First-principles data

Compound  System  Theory  Remark  Diffusion barrier of the Bi_RhV_Rh pair along [-101] [eV]  Diffusion barrier of the Bi_RhV_Rh pair along [1-21] [eV]
Bi diffusion along the coincident-site Rh(111)/SiO2(0001) heterointerface (O-terminated α-quartz SiO2)  periodic interface cell with 13:4 surface cells, 13.9° between the lattices, SiO2 strain -1.5% × -1.5%  RPBE  the same calculation in r2SCAN missed its lab check; an idealized interface  2.28  2.28